{"compound": "Ti2SiO", "space_group": "Cmmm", "method": "MACE-MPA-0 (machine-learned potential)", "remark": "doubtful: it relaxed to a cell whose proportions differ from the given one's by over 8%", "formation energy [eV/atom]": -1.17}